Crystal & System & Theory & Remark & NQCC C_Q for Ga-71 [MHz] \\
\hline
low-density amorphous InGaZnO4 (5.53 g/cm³) & Ga atom (bonded to 4 O; 2.67 Å from the defect) at interstitial H (charge -1; as a hydroxyl; nearest metals Ga at 2.4 Å, Zn at 2.5 Å, Ga at 2.7 Å, In at 2.9 Å and Zn at 3.0 Å) & HSE06 on r2SCAN geometries & such values missed their lab check; a learned potential made the glass; metals trap two of the electrons, and in HSE06 such forms are almost never as stable as charge +1; includes a lasting rearrangement of the glass & -17.2 \\